DFT results

At the transition-state theory on ωB97M-V//r2SCAN+rVV10 level, the reaction C5H13O2Si* + H2 → C5H14O2Si + H* at a full inhibitor layer of trimethoxy(propyl)silane (bound by Si(nPr)(OMe)3 + H* → SiC5H13O2* + CH4O; 2.5 per nm²) on a-HfO2 slab with 6.7 surface OH per nm² (1.19 nm² slab cell, gas phase at 10 Pa) (remark: r2SCAN+rVV10 missed its lab check on layers' densities and losses; a higher saddle may lie on the way; one patch of a glass that a learned potential made; the loss may only thin the layer; the reference surface relaxed to a lower form) shows a log10 of the net rate per site in s⁻¹, ignoring competing reactions (150 °C) of -23.0, a log10 of the net rate per site in s⁻¹, ignoring competing reactions (250 °C) of -18.3, a log10 of the net rate per site in s⁻¹, ignoring competing reactions (350 °C) of -15.1 and a log10 of the net rate per site in s⁻¹, ignoring competing reactions (450 °C) of -12.8.
According to transition-state theory on rev-vdW-DF2//r2SCAN+rVV10, the reaction C6H15OSi* + H* → C6H16OSi at a full inhibitor layer of butyl(dimethylamino)dimethylsilane (bound by SiMe2(nBu)(NMe2) + H* → SiC6H15* + C2H7N; 2.7 per nm²) on a-Al2O3 slab with 7.2 surface OH per nm² (1.11 nm² supercell) (remark: r2SCAN+rVV10 missed its lab check on layers' densities and losses; one patch of a glass that a learned potential made; the slab has a lower form) has a log10 of the net rate per site in s⁻¹, ignoring competing reactions (150 °C) of 5.5, a log10 of the net rate per site in s⁻¹, ignoring competing reactions (250 °C) of 8.2, a log10 of the net rate per site in s⁻¹, ignoring competing reactions (350 °C) of 10.0 and a log10 of the net rate per site in s⁻¹, ignoring competing reactions (450 °C) of 10.9.
According to transition-state theory on ωB97M-V//r2SCAN+rVV10, the reaction Ru(dmbd)(CO)3 → Ru(dmbd)(CO)2* + CO (Ru(dmbd)(CO)3 = tricarbonyl(2,3-dimethylbutadiene)ruthenium) at a full inhibitor layer of acetic acid (bound by AcOH + OH* → C2H3O2* + H2O; 0.7 per nm²) on methylated amorphous SiO2 as a model for SiOCH, with 2.8 Si–CH3 nm⁻² and 1.4 OH nm⁻² (1.45 nm² slab cell, gas phase at 10 Pa) (remark: not checked against measurements; an unconfirmed saddle; one patch of a glass that a learned potential made; the slab may have a lower form; with estimated vibrations) has a log10 of the net rate per site in s⁻¹, ignoring competing reactions (150 °C) of -12.3, a log10 of the net rate per site in s⁻¹, ignoring competing reactions (250 °C) of -10.3 and a log10 of the net rate per site in s⁻¹, ignoring competing reactions (350 °C) of -8.9.
According to transition-state theory on rev-vdW-DF2//r2SCAN+rVV10, the reaction HexSH → C6H13S* + H* (by C-H scission; HexSH = hexanethiol) on bare Ru(0001) (1.01 nm² cell, gas at 10 Pa) (remark: this method missed its lab check on sticking probabilities; a lower path may exist; assumes that the H is carried off; with estimated vibrations) has a log10 of the net rate per site in s⁻¹, ignoring competing reactions (150 °C) of 4.3, a log10 of the net rate per site in s⁻¹, ignoring competing reactions (250 °C) of 4.3, a log10 of the net rate per site in s⁻¹, ignoring competing reactions (350 °C) of 4.3 and a log10 of the net rate per site in s⁻¹, ignoring competing reactions (450 °C) of 4.3.
At the transition-state theory on ωB97M-V//r2SCAN+rVV10 level, the reaction [C5H7O2]* + TiCl4 → Cl* + [C5H7O2]TiCl3 at a full inhibitor layer of acetylacetone (enol) (bound by Hacac + NH2* → C5H7O2* + NH3; 3.4 per nm²), less one molecule per cell, on amorphous Si3N4 with 4.3 NH2 and 4.3 NH per nm² (1.16 nm² cell, gas at 10 Pa) (remark: not checked against measurements; its edge-sharing tetrahedra may be unusually reactive; one patch of a glass that a learned potential made; the slab has a lower form; with estimated vibrations) shows a log10 of the net rate per site in s⁻¹, ignoring competing reactions (150 °C) of -20.3, a log10 of the net rate per site in s⁻¹, ignoring competing reactions (250 °C) of -16.7 and a log10 of the net rate per site in s⁻¹, ignoring competing reactions (350 °C) of -14.2.
At the transition-state theory on r2SCAN+rVV10 level, the reaction [C5HF6O2]* + Hf(NMe2)4 → NMe2* + [C5HF6O2]Hf(NMe2)3* (Hf(NMe2)4 = tetrakis(dimethylamido)hafnium) at a full inhibitor layer of hexafluoroacetylacetone (enol) (bound by Hhfac → C5HO2F6* + ½ H2; 2.7 per nm²) on clean (111) facet of Cu (1.48 nm² slab cell, gas phase at 10 Pa) (remark: not checked against measurements; a surface atom is drawn up, over an unknown barrier; from a constrained structure, not a true saddle; the product can fall back, so it assumes a further step that takes 1 s; with estimated vibrations) shows a log10 of the net rate per site in s⁻¹, ignoring competing reactions (150 °C) of -21.2, a log10 of the net rate per site in s⁻¹, ignoring competing reactions (250 °C) of -20.7 and a log10 of the net rate per site in s⁻¹, ignoring competing reactions (350 °C) of -20.3.
According to transition-state theory on rev-vdW-DF2//r2SCAN+rVV10, the reaction AlEt3 → C6H14Al* + H* (by C-H scission; AlEt3 = triethylaluminium) on clean (110) facet of W (1.13 nm² slab cell, gas phase at 10 Pa) (remark: this method missed its lab check on sticking probabilities; a lower path may exist; a lower, reacted state exists; with estimated vibrations) has a log10 of the net rate per site in s⁻¹, ignoring competing reactions (150 °C) of 4.4, a log10 of the net rate per site in s⁻¹, ignoring competing reactions (250 °C) of 4.3, a log10 of the net rate per site in s⁻¹, ignoring competing reactions (350 °C) of 4.3 and a log10 of the net rate per site in s⁻¹, ignoring competing reactions (450 °C) of 4.3.